Calculated properties

Within RPBE//r²SCAN+rVV10, the etch reaction YF3(s) + 2 C2H6(g) → YF(C2H5)2(g) + 2 HF(g) of solid YF3 (Pnma) (remark: only r2SCAN+rVV10 has a lab check's verdict) is found to have an energy change of the overall reaction per etched atom of 8.07 eV.
Within ωB97M-V//ωB97X-D3(BJ), the gas-phase dissociation benzotriazole⁺ → C6H4N3 (SMILES c1ccc2c(c1)[N]N=N2) + H⁺ (remark: not checked against measurements) is found to have a dissociation energy at 0 K of 9.14 eV.
a-HfO2/a-InGa3Zn2O8 interface with a nearby oxygen vacancy (a-HfO2 side, 0.1 Å from interface 2, local coordination 2 Hf + 1 In + 1 Zn) was studied in HSE06 (remark: one site in one model; this method missed its lab check), where its isotropic In-115 hyperfine coupling constant of the atom with the largest spin density, charge state +1 equals 5692.2 MHz.
A suspended (001)-oriented film, 0.78 nm in thickness, of MoSi2 (I4/mmm) (6 atomic layers, Si termination top and bottom, bulk-truncated d12(Si–Mo) = 1.29 Å, ordered H adatoms (9.7 nm⁻²) on the top face only) was studied in r2SCAN, where its DOS at EF per conductor atom equals 0.596 states/(eV atom).
Within r²SCAN-D4//ωB97X-D3(BJ), gaseous Ru(CO)3(thf) (name: tricarbonyl(tetrahydrofuran)ruthenium) (remark: not checked against measurements) is found to have an ionisation energy (vertical) of 7.56 eV, an adiabatic ionization potential of 6.81 eV, a vertical electron affinity (VEA) of 0.45 eV, an EA_ad of 0.96 eV and a vertical photodetachment energy of the anion of 1.99 eV.
the reaction MoO2Cl* → MoO2* + Cl* on Si-terminated Mo3Si(110) was studied in r²SCAN+rVV10//rev-vdW-DF2 (remark: this method puts whole depositions too far uphill), where its reaction energy with each species adsorbed separately equals 0.00 eV.
SiH2I2 adsorbed on Si-terminated PtSi(011) (axes b < a < c) was studied in rev-vdW-DF2, where its ΔE_ZPE,ads equals 0.01 eV, its net Bader charge of the adsorbate equals 0.10 e, its ΔWF on adsorption, 1.58 nm² per adsorbate equals -0.42 eV and its highest harmonic vibrational frequency of the adsorbate equals 2189 cm⁻¹.
Si(100)-(2×1) with one F on each dimer atom and adsorbed Si2Cl6 (adsorbed as the whole molecule, 0.85 per square nanometre) was studied in ωB97M-V//r²SCAN+rVV10 (remark: not checked against measurements), where its adsorption energy E_ads (negative = exothermic) equals -0.58 eV.
Within HSE06 ΔSCF on r²SCAN+rVV10 geometries, a C atom (in C8H22HfN3; bonded to 3 H and C; one of 4 alike) of the adsorbed product of the step O-Hf(NEt2)3* + NH3 → O-Hf(NH2)(NEt2)2* + HNEt2 (earlier: Hf(NEt2)4 binds at O-H and loses NEt2 as HNEt2) on (101) face of alpha-cristobalite SiO2 carrying 4.9 hydroxyls per square nanometre as single silanols (θ = 0.61 nm⁻²) (remark: not checked against measurements; the product may have lower forms) is found to have a core-level C 1s binding-energy shift (relative to C bonded to 3 H and C in gaseous Hf(NEt2)4) of -0.05 eV.
The reaction [C4H9O3P]H* + Ru(EtCp)2 → [C4H9O3P]Ru(EtCp)* + EtCpH (Ru(EtCp)2 = bis(ethylcyclopentadienyl)ruthenium) at a full inhibitor layer of butylphosphonic acid (bound by BuPO3H2 → PC4H10O3* + ½ H2; 5.4 per nm²), less one molecule per cell, on bare Cu(111) (1.48 nm² cell, gas at 10 Pa) was studied in transition-state theory on r²SCAN+rVV10 (remark: not checked against measurements; no saddle was found; the products lie above the transition state; the reference layer relaxed to a lower form; with estimated vibrations), where its log10 of the site-normalised net rate (s⁻¹) at 150 °C, parallel reactions not considered equals -31.8, its log10 of the site-normalised net rate (s⁻¹) at 250 °C, parallel reactions not considered equals -25.5 and its log10 of the site-normalised net rate (s⁻¹) at 350 °C, parallel reactions not considered equals -21.2.
Within binary-encounter-Bethe (BEB) theory on Hartree-Fock orbitals with an ωB97M-V threshold, gaseous RuO2Br2 (name: dibromodioxoruthenium) (remark: not checked against measurements; its ionization threshold is unsure; Hartree-Fock's electronic state may differ from DFT's) is found to have a total electron ionization cross section at 12 eV of 0.292 Å², a total electron ionization cross section at 15 eV of 1.72 Å², a total electron ionization cross section at 20 eV of 4.62 Å², a total electron ionization cross section at 30 eV of 8.84 Å², a total electron ionization cross section at 50 eV of 12.4 Å² and a total electron ionization cross section at 70 eV of 13.3 Å².
Within r²SCAN+rVV10, a free-standing (100) slab of antipolar orthorhombic (Pbca) HfO2 with 6 cation layers (top and bottom surfaces each with 2 additional O bonded as peroxide per 26 Å² in-plane cell, indices in the 10.0 × 5.2 × 5.0 Å basis) (remark: not checked against measurements; the k-mesh can miss a band edge) is found to have an electron affinity from the bulk band edge for the surface with the higher vacuum level of 4.79 eV and an electron affinity (EA) based on the bulk conduction band edge, on the side where the vacuum level is lower of 3.47 eV.
Interstitial bromine (Br_i) diffusion in corundum (Al2O3) (path: the lowest for long-range travel, charge +1) was studied in r2SCAN (remark: a rival form or path lies close; not checked against measurements), where its migration barrier at a hydrostatic volumetric strain of -1.5% equals 1.508 eV, its migration barrier at a hydrostatic volumetric strain of +1.5% equals 1.558 eV, its Em at -2% biaxial (001) in-plane strain equals 1.028 eV, its activation energy for migration in the most favorable orientation, uniaxially stressed along [100] to -1% strain equals 1.376 eV and its activation energy for migration in the most favorable orientation, uniaxially stressed along [100] to +1% strain equals 1.597 eV.
Within HSE06, Sb_C in C (Fd-3m) (lowest-energy configuration for each charge state) is found to have a formation energy relative to the unstrained crystal at -1.5% hydrostatic volume strain, defect charge 0 of 776 meV, a formation energy relative to the unstrained crystal at +1.5% hydrostatic volume strain, defect charge 0 of -757 meV, an E_f(ε) − E_f(0) for charge state q = 0, biaxial strain ε = -2% in the (001) plane, most favorable orientation of 1723 meV, an E_f(ε) − E_f(0) for charge state q = 0, biaxial strain ε = +2% in the (001) plane, most favorable orientation of -2034 meV and an E_form(ε = -1%) − E_form(ε = 0), uniaxial σ ∥ [110], q = 0, lowest-energy orientation of 381 meV.
Within PBEsol, interstitial antimony (Sb_i) diffusion in zinc-blende SiGe (F-43m) (an ordered alloy, path: the lowest for long-range travel within one plane, charge -1) (remark: a rival form or path lies close; not checked against measurements) is found to have a pressure derivative of the migration barrier, dE_m/dP of 2.9 Å3, a dE_m/dε for in-plane biaxial strain, (001) plane (ε > 0 in tension, min. over orientations) of -128 meV/%, a dE_m/dε for in-plane biaxial strain, (001) plane (ε > 0 in tension, max. over orientations) of 89 meV/%, a minimum strain derivative of the migration barrier over orientations, uniaxial stress along [110] (tensile strain positive) of -92 meV/% and an upper limit over orientations of the slope of hopping barrier versus tensile strain, uniaxial loading along [110] of 51 meV/%.
CH2NH2* → CH2* + NH2* on Al/Ni-terminated NiAl(110) was studied in optB88-vdW//rev-vdW-DF2 (remark: the same calculation in rev-vdW-DF2 missed its lab check), where its activation energy from the adsorbed reactant equals 1.15 eV.
Within r²SCAN+rVV10, the reaction O-Ga(NMe2)2* + H2O → O-Ga(NMe2)(OH)* + HNMe2 (co-reactant's ligand exchange; following O-H* + Ga(NMe2)3 → O-Ga(NMe2)2* + HNMe2; the grafted Ga is bonded to one O and one OH of the surface) on amorphous InGaZnO4 with a surface OH concentration of 6.9 per nm² (periodic surface cell, 1.16 nm²) (remark: not checked against measurements; one patch of a glass that a learned potential made) is found to have an E_ads before reaction (negative = bound) of -0.68 eV, a ΔE_rxn from the separated reactants to the separated products of -0.39 eV, a product-complex energy relative to the separated reactants (products adsorbed, not yet desorbed) of -0.52 eV and a desorption energy of the gaseous product of 0.14 eV.
the gas-phase reaction GaH2(NH2) → GaH + NH3 was studied in transition-state theory on r²SCAN-D4//PBE0-D3(BJ) (remark: not checked against measurements), where its log10(k∞/s⁻¹) at 200 °C equals -13.4, its log10(k∞/s⁻¹) at 300 °C equals -8.6 and its log10(k∞/s⁻¹) at 400 °C equals -5.3.
Within r2SCAN, an In atom (neighbours O at 2.04, 2.10, 2.13 and 2.25 Å; nearest metal Ga at 3.07 Å; 2.04 Å from the defect) at an O vacancy (charge +1; the missing O was bonded to 2 In, 1 Ga and 1 Zn; nearest metals In at 2.0 Å, In at 2.0 Å, Ga at 2.2 Å, Zn at 2.5 Å and Zn at 3.6 Å) in a-InGaZnO (In:Ga:Zn = 1:3:2) (remark: not checked against measurements; a learned potential made the glass; this method's Ga and In couplings were 30 to 70% too small in two measured radicals; the isotropic part lacks core polarization; this form is never the stable one in HSE06) is found to have an isotropic hyperfine parameter a for In-115 of 1023 MHz, a principal ¹¹⁵In hyperfine coupling constant of least magnitude of 993 MHz, a ¹¹⁵In hyperfine coupling tensor principal component (intermediate in magnitude) of 995 MHz and a principal ¹¹⁵In hyperfine coupling constant of greatest magnitude of 1082 MHz.
Within PBEsol on r²SCAN geometries, the hexagonal stacking inclusion, four layers thick, on (111) in BeSe (F-43m) (for the pair of bounding faces) (remark: not checked against measurements) is found to have a fault energy per unit area of 57.7 mJ/m².
Within ωB97M-V//ωB97X-D3(BJ), dissociative electron capture by gaseous MoF4(NH2) to form the MoF4⁻ anion and neutral NH2 (remark: not checked against measurements) is found to have a thermochemical reaction threshold ΔE(0 K) of 0.48 eV.
Within PBEsol on HSE06 geometries, Sb_N in β-Si3N4 (charge -1, spin 1/2, on the N site with 3 Si at a mean 1.74 Å, about Cs symmetry, nucleus: N with 3 Si at 1.68 to 1.83 Å, 1.83 Å from the atom with the most spin, mean of 2 alike) (remark: this charge is never the stable one) is found to have an a_iso(¹⁴N) of 54.0 MHz, a ¹⁴N dipolar HFCC A_dip (A∥ = A_iso + 2A_dip) of 3.54 MHz, a ¹⁴N quadrupole coupling constant e²qQ/h of -1.73 MHz and a ∫(ρ↑ − ρ↓) dV over the atom's Voronoi cell of 0.093 electrons.
Within RPBE, a self-adatom on bcc W(310) (unreconstructed) (remark: the same calculation in r2SCAN missed its lab check) is found to have a migration energy along [001] of 1.90 eV, a total diffusion barrier along [001] (formation energy plus migration barrier) of 2.15 eV, an energy barrier to migration at right angles to [001] of 2.75 eV and an overall activation energy of diffusion transverse to [001] (formation and migration combined) of 3.00 eV.
an isolated pair of neutral Ti and Sr atoms (lowest electronic state found, head-on collision, by centre-of-mass energy) was studied in scalar-relativistic r²SCAN (remark: not checked against measurements; r2SCAN's free Ti atom has a configuration that isn't the lowest in CCSD(T)), where its distance of closest approach r0 at E = 1 eV equals 2.123 Å, its distance of closest approach r0 at E = 3 eV equals 1.905 Å, its distance of closest approach r0 at E = 10 eV equals 1.620 Å, its distance of closest approach r0 at E = 30 eV equals 1.353 Å, its distance of closest approach r0 at E = 100 eV equals 1.060 Å and its distance of closest approach r0 at E = 300 eV equals 0.813 Å.
A Si dangling bond (backed by three Si, a centre of the Pb family) with added F (charge 0; 0.9 Å into the Si from the interface; nearest its centre are F at 0.8 Å, Si at 0.8 Å and Si at 2.5 Å) in a stack of Si4O5N2 layer on the (001) surface of silicon was studied in PBEsol on HSE06 geometries (remark: atoms' shifts narrowly missed their lab check; one small model of the interface), where its initial-state Si 2p XPS shift produced by the defect at a single atomic site 0.8 Å from its center equals 0.89 eV, its initial-state Si 2p XPS shift produced by the defect at a single atomic site 2.5 Å from its center equals 0.00 eV, its initial-state contribution to the defect-induced Si 2p binding-energy shift ΔEB, averaged over 2 atoms at a distance of 2.6 Å from the defect center equals -0.04 eV, its initial-state N 1s XPS shift produced by the defect at a single atomic site 3.0 Å from its center equals 0.07 eV, its initial-state O 1s XPS shift produced by the defect at a single atomic site 3.3 Å from its center equals -0.11 eV and its initial-state N 1s XPS shift produced by the defect at a single atomic site 3.3 Å from its center equals 0.04 eV.
Within r2SCAN, an O atom (bonded to 1 In, 1 Ga and 2 Zn; 3.74 Å from the defect) at interstitial H (charge -1; as a hydroxyl; nearest metals Zn at 2.4 Å, Zn at 2.5 Å, Ga at 2.5 Å, Ga at 2.8 Å and In at 3.2 Å) in a-InGaZnO (In:Ga:Zn = 1:1:4) (remark: such values missed their lab check; a learned potential made the glass; it may ionize in a larger cell; metals trap two of the electrons, and in HSE06 such forms are almost never as stable as charge +1; includes a lasting rearrangement of the glass) is found to have an oxygen-17 quadrupolar coupling C_Q of 2.00 MHz and an EFG asymmetry parameter η of 0.41.
Within r2SCAN, the P21/c monoclinic phase of ZrO2 with Ba dopants at 3.12% of cation sites and charge-neutralizing O vacancies at 1.56% of sites (epitaxial constraint: polar phase (001), biaxial strain -2%, orientation of lowest energy for this phase, 1 SQS, Zr31BaO63) (remark: not checked against measurements) is found to have a ⟨ε^S⟩, static relative permittivity of 19.5, a static ε^S33 in the film frame, long axis along the normal and twofold axis in the plane of 16.9, an average high-frequency dielectric constant ε∞ of 4.87, an ε_min^S (static, smallest principal value) of 16.5, an intermediate principal value of the clamped static dielectric tensor of 20.9 and a largest principal static εr at constant strain of 21.2.
Within HSE06 on r²SCAN geometries, an O atom (neighbours Ga at 1.86 Å (which has 4 O), Zn at 2.14 Å (5 O), In at 2.24 Å (5 O), In at 2.27 Å (5 O); 3.03 Å from the defect) at an O vacancy (charge +1; the missing O was bonded to 3 In; nearest metals In at 1.8 Å, In at 2.3 Å, In at 2.7 Å, In at 3.8 Å and In at 3.9 Å) in amorphous In-Ga-Zn oxide (In:Ga:Zn = 4:1:1) (remark: a learned potential made the glass; it may ionize in a larger cell; this form is never the stable one in HSE06) is found to have a s-channel spin population in the atom's projector augmented-wave sphere of 0.010 electrons and a p component of the local spin magnetization in the PAW sphere of 0.057 electrons.
Within scalar-relativistic r²SCAN, a neutral As atom interacting with a neutral Lu atom in vacuum (lowest state found, φ defined by V(r) = (Z_1Z_2e²/4πε_0r)φ(r)) (remark: not checked against measurements) is found to have a Coulomb screening factor for atoms 0.35 Å apart of 0.0846, a Coulomb screening factor for atoms 0.4 Å apart of 0.0653, a Coulomb screening factor for atoms 0.45 Å apart of 0.0514, a Coulomb screening factor for atoms 0.5 Å apart of 0.0411, a Coulomb screening factor for atoms 0.6 Å apart of 0.0264 and a Coulomb screening factor for atoms 0.7 Å apart of 0.0169.
Within ωB97M-V//ωB97X-D3(BJ), the gas-phase dissociation BMe3(NMe3) → BMe3 + NMe3 (remark: not checked against measurements) is found to have a bond dissociation energy at 0 K of 0.66 eV.
Within r²SCAN+rVV10, wurtzite GaN with 16.7% Y on the cation sublattice (film orientation (0001), biaxial strain -2%, one Ga40Y8N48 SQS, switching path: uniform, via layered hexagonal) is found to have a volume per cation site (TS) of 25.18 Å3, a lattice parameter ratio c/a of the transition-state structure of 1.743 and a calculated bandgap energy (at the transition state) of 1.98 eV.
Within PBEsol, oxygen at the coincidence-lattice interface between the (001) faces of Cu and TiN (A = 0.83 nm² per solute, coincidence lattice of 13:9 surface meshes, azimuthal rotation 33.7°, TiN strained by 1.5% and 1.5%) (remark: the same calculation in r2SCAN missed its lab check; an idealized interface, with no sites tried inside the TiN) is found to have a change in ideal work of separation per segregant atom, Rice-Wang thermodynamic model, segregant on the Cu fracture surface (negative if embrittling) of -1.21 eV.